Calculated properties

crystal, space group, system, theory, remark, result
δ-Pd2Al3, -, "neutral point defect Va_Al (11-fold site), Pd-rich environment, 30 atoms per supercell", r2SCAN, doubtful: it includes the strain energy of another functional's geometry, E_form 1.3 eV
YTiSi, P4/nmm, "(100) surface, 6.1 Å film", PBE, -, surface energy σ 1.6 J/m²
selenium monosulfide, #3, -, HSE06@PBE, doubtful, theoretical largest eigenvalue gap in the neighborhood of the Fermi level 1.666 eV; theoretical E_LUMO − E_HOMO 1.666 eV
CoFe(100), #65, 9.7 Å thick layer, PBE, doubtful, magnetic moment 2.2 μB per atom